First-principles data

compound; symmetry; method; conduction-band effective mass [m0]
CsRb₃Li₄Si₂O₈; P1, #1; DFT-PBEsol; 0.44
SnSiO₄; Pc, #7; LAK; 0.58
ZnInAsSe; R3m; DFT-HSE06; 0.08
Li₃Tl₂Br₅; C2/m, #12; DFT-PBEsol; 0.58
HfSi₃Ge₃C₇; Cm, #8; GFN1-xTB (tight binding); 0.78
Cu₃AgGa₄O₈; R3̄m, #166; DFT-PBEsol; 0.44
Ba₂SrPbO₅; P4̄2m, #111; MS1; 0.47
AgGaP₂S₆; C2, #5; mTASK; 0.69